According to LDA, PtAu2Zn (space group P4mm) (remark: doubtful: it includes the strain energy of another functional's geometry) has an enthalpy of formation of -0.2 eV/atom.
According to MACE-MPA-0 (machine-learned potential), Re₂VNb (space group Fm3̄m) has an enthalpy of formation of -0.3 eV/atom.